First-principles data

reduced-density amorphous InGaZnO4 (ρ = 5.53 g cm⁻³), O atom (bonded to 2 Ga and 1 Zn; 3.50 Å from the defect) at an O vacancy holding two H (charge 0; as two H on metals; the missing O was bonded to 3 In and 1 Ga; nearest metals Ga at 1.9 Å, In at 2.3 Å, In at 2.4 Å, In at 2.8 Å and In at 3.6 Å)
functional: r²SCAN
remark: such values missed their lab check; a learned potential made the glass; includes a lasting rearrangement of the glass
C_Q(¹⁷O): 4.87 MHz
electric field gradient asymmetry parameter: 0.44